Calculated properties

orthorhombic SrCa$_3$Au$_2$ (Pmc2$_1$, orthorhombic)
functional: r2SCAN meta-GGA
N_4d(E$_F$) of Sr in states/(eV·Sr atom): 0.76
N_3d(E$_F$) of Ca in states/(eV·Ca atom): 0.61
N_5d(E$_F$) of Au in states/(eV·Au atom): 0.039